{"compound": "tetragonal Sc2ZrCo3", "space_group": "P4/mmm, #123", "method": "HSE", "density of states N(E) averaged over approximately E_F ± 0.4 eV [states/eV per atom]": 0.381, "spin polarization near the Fermi level [%]": 15.95, "maximum spin magnetic moment on a single atom [Bohr magnetons]": 1.559}
{"compound": "orthorhombic AgCuAu2Sn2 (001) surface", "space_group": "Immm, #71", "system": "13.5 Å thick layer", "method": "DFT-LDA", "remark": "doubtful", "density of states N(E) averaged over approximately E_F ± 0.2 eV [states/eV per atom]": 0.382}
{"compound": "orthorhombic Co3Si", "space_group": "Cmcm, #63", "observed": "Co3Si (phase not stated): band gap 0 eV (metallic, no gap)", "method": "N12", "theoretical energy gap [eV]": 0.00}
{"compound": "TaNb2MoGe8", "space_group": "Pm", "method": "r²SCAN+SOC", "density of states N(E) averaged over approximately E_F ± 0.4 eV [states/eV per atom]": 0.434}